First-principles data

Sr2Pt4Sb3As in P-4m2 by r²SCAN -> density of states at the Fermi level 0.47 per eV per atom